First-principles data

1. Ga₄PAs₃ [Amm2]: LDA formation energy per atom -0.35 eV per atom
2. SnZnCdO₄ [Pmma]: MACE-MPA-0 (machine-learned potential) formation energy per atom -1.56 eV per atom
3. WTiCN [Pmm2]: PBE formation energy per atom -0.52 eV per atom
4. Hg₉Fe₂K [P6/mmm]: MACE-MPA-0 (machine-learned potential) formation energy per atom 0.18 eV per atom
5. Ga4PAsSb2 [I-4]: MACE-MPA-0 (machine-learned potential) formation energy per atom -0.26 eV per atom
6. Mg₂PI [R3m]: PET-OMat-S+D3(BJ) (machine-learned potential) formation energy per atom -0.68 eV per atom
7. PbCaC₂O₆ [R-3]: r²SCAN formation energy per atom -2.00 eV per atom
8. In₂Sb₂AlP₅ [Cm]: PET-OMat-S (machine-learned potential) (remark: doubtful) formation energy per atom 0.04 eV per atom